Simulation summary

Compound, System, Functional, Remark, EVB(K) − E_(VB−1)(K) [meV], Site-averaged interlayer electrostatic potential difference φ_upper − φ_lower [mV]
"MoSSe/MoSSe bilayer (AbA BcB, bottom layer S-Mo-Se, top layer Se-Mo-S, both read upward)", "ε_biaxial = -4%, registry given bottom first, anions in caps", rev-vdW-DF2 with spin-orbit coupling, not checked against measurements, 30, -19.6